Within r²SCAN, Ga6Y5 (Cmmm, #65) (remark: metallic, and in good metals electrons carry most of the heat) is found to have a Pugh's ratio B/G of 1.44, a compressional wave velocity of 5.04 km s⁻¹, a S-wave velocity VS of 3.02 km s⁻¹, an average sound velocity of 3.34 km s⁻¹, a characteristic Debye temperature Θ of 349 K and a minimum lattice thermal conductivity κ_min of 0.76 W/(m·K). MnAs2Se4 (C2/m, #12) was studied in r²SCAN+rVV10, where its Pugh's ratio B/G equals 2.24, its compressional wave velocity equals 3.00 km s⁻¹, its S-wave velocity VS equals 1.59 km s⁻¹, its average sound velocity equals 1.77 km s⁻¹, its characteristic Debye temperature Θ equals 184 K and its minimum lattice thermal conductivity κ_min equals 0.42 W/(m·K). Within r²SCAN, Zn2Ga5Al (Immm) (remark: metallic, and in good metals electrons carry most of the heat) is found to have a Pugh's ratio B/G of 7.29, a compressional wave velocity of 3.53 km s⁻¹, a S-wave velocity VS of 1.20 km s⁻¹, an average sound velocity of 1.37 km s⁻¹, a characteristic Debye temperature Θ of 160 K and a minimum lattice thermal conductivity κ_min of 0.51 W/(m·K). Pd2CoTi3 (P4/mmm, #123) was studied in r²SCAN (remark: metallic, and in good metals electrons carry most of the heat), where its Pugh's ratio B/G equals 3.19, its compressional wave velocity equals 5.33 km s⁻¹, its S-wave velocity VS equals 2.51 km s⁻¹, its average sound velocity equals 2.82 km s⁻¹, its characteristic Debye temperature Θ equals 341 K and its minimum lattice thermal conductivity κ_min equals 0.95 W/(m·K). Within r²SCAN, Mo4Nb5Hf (P4/mmm, #123) (remark: metallic, and in good metals electrons carry most of the heat) is found to have a Pugh's ratio B/G of 3.54, a compressional wave velocity of 5.20 km s⁻¹, a S-wave velocity VS of 2.36 km s⁻¹, an average sound velocity of 2.66 km s⁻¹, a characteristic Debye temperature Θ of 306 K and a minimum lattice thermal conductivity κ_min of 0.82 W/(m·K). tetragonal AgCsCl2 was studied in r²SCAN+rVV10, where its Pugh's ratio B/G equals 3.96, its compressional wave velocity equals 2.66 km s⁻¹, its S-wave velocity VS equals 1.16 km s⁻¹, its average sound velocity equals 1.31 km s⁻¹, its characteristic Debye temperature Θ equals 125 K and its minimum lattice thermal conductivity κ_min equals 0.28 W/(m·K). CaMg2AgAu4 (R-3m) was studied in r²SCAN (remark: metallic, and in good metals electrons carry most of the heat), where its Pugh's ratio B/G equals 3.30, its compressional wave velocity equals 2.75 km s⁻¹, its S-wave velocity VS equals 1.28 km s⁻¹, its average sound velocity equals 1.44 km s⁻¹, its characteristic Debye temperature Θ equals 158 K and its minimum lattice thermal conductivity κ_min equals 0.40 W/(m·K). Within r²SCAN, GaCdEr (P-62m, #189) (remark: metallic, and in good metals electrons carry most of the heat) is found to have a Pugh's ratio B/G of 1.38, a compressional wave velocity of 4.13 km s⁻¹, a S-wave velocity VS of 2.51 km s⁻¹, an average sound velocity of 2.77 km s⁻¹, a characteristic Debye temperature Θ of 297 K and a minimum lattice thermal conductivity κ_min of 0.66 W/(m·K). Rh2MgGe (Fm-3m, #225) was studied in r²SCAN (remark: metallic, and in good metals electrons carry most of the heat), where its Pugh's ratio B/G equals 2.30, its compressional wave velocity equals 5.64 km s⁻¹, its S-wave velocity VS equals 2.96 km s⁻¹, its average sound velocity equals 3.31 km s⁻¹, its characteristic Debye temperature Θ equals 410 K and its minimum lattice thermal conductivity κ_min equals 1.1 W/(m·K). Tc12NaBr25 (P-1, #2) was studied in r²SCAN+rVV10, where its Pugh's ratio B/G equals 2.06, its compressional wave velocity equals 2.27 km s⁻¹, its S-wave velocity VS equals 1.23 km s⁻¹, its average sound velocity equals 1.37 km s⁻¹, its characteristic Debye temperature Θ equals 134 K and its minimum lattice thermal conductivity κ_min equals 0.28 W/(m·K). La2SrSi6 (P6/mmm, #191) was studied in r²SCAN (remark: metallic, and in good metals electrons carry most of the heat), where its Pugh's ratio B/G equals 3.47, its compressional wave velocity equals 4.73 km s⁻¹, its S-wave velocity VS equals 2.16 km s⁻¹, its average sound velocity equals 2.43 km s⁻¹, its characteristic Debye temperature Θ equals 259 K and its minimum lattice thermal conductivity κ_min equals 0.64 W/(m·K). titanite-type NaFeAsO4F was studied in r²SCAN+U, where its Pugh's ratio B/G equals 1.83, its compressional wave velocity equals 5.99 km s⁻¹, its S-wave velocity VS equals 3.37 km s⁻¹, its average sound velocity equals 3.75 km s⁻¹, its characteristic Debye temperature Θ equals 485 K and its minimum lattice thermal conductivity κ_min equals 1.3 W/(m·K). AlInMnF6 (P312, #149) was studied in r²SCAN+U, where its Pugh's ratio B/G equals 3.42, its compressional wave velocity equals 3.97 km s⁻¹, its S-wave velocity VS equals 1.82 km s⁻¹, its average sound velocity equals 2.05 km s⁻¹, its characteristic Debye temperature Θ equals 242 K and its minimum lattice thermal conductivity κ_min equals 0.67 W/(m·K). CuNi3Ca2P4 (P-4m2, #115) was studied in r²SCAN (remark: metallic, and in good metals electrons carry most of the heat), where its Pugh's ratio B/G equals 2.02, its compressional wave velocity equals 6.29 km s⁻¹, its S-wave velocity VS equals 3.44 km s⁻¹, its average sound velocity equals 3.83 km s⁻¹, its characteristic Debye temperature Θ equals 467 K and its minimum lattice thermal conductivity κ_min equals 1.2 W/(m·K). AgIr3Y4 (R-3m, #166) was studied in r²SCAN (remark: metallic, and in good metals electrons carry most of the heat), where its Pugh's ratio B/G equals 2.77, its compressional wave velocity equals 4.13 km s⁻¹, its S-wave velocity VS equals 2.04 km s⁻¹, its average sound velocity equals 2.29 km s⁻¹, its characteristic Debye temperature Θ equals 248 K and its minimum lattice thermal conductivity κ_min equals 0.61 W/(m·K). La5AsP4 (Immm, #71) was studied in r²SCAN+rVV10, where its Pugh's ratio B/G equals 1.61, its compressional wave velocity equals 5.15 km s⁻¹, its S-wave velocity VS equals 3.00 km s⁻¹, its average sound velocity equals 3.33 km s⁻¹, its characteristic Debye temperature Θ equals 327 K and its minimum lattice thermal conductivity κ_min equals 0.67 W/(m·K).